Calculated properties

According to r²SCAN+rVV10, P-4m2 Ga2AsP(100) [zincblende (110)]/F-43m GaAs(110) has a work of separation of 1.87 J m-2, a shortest cross-interface distance d_min of 2.37 Å and an interface dipole potential step of 0.05 eV.
At the r²SCAN+rVV10 level, C2/m TaSb2(001)/C2/m Ni3Sn4(20-1) shows a work of separation of 2.50 J m-2, a shortest film–substrate distance of 2.47 Å and a work function of TaSb2 minus that of Ni3Sn4 of -0.61 eV.